## Hf2Hg in P63/mmc
DFT (r2SCAN) results
density: 13.97 g/cm³
cohesive energy: 4.48 eV/atom
states at Fermi level: 0.681 per eV per atom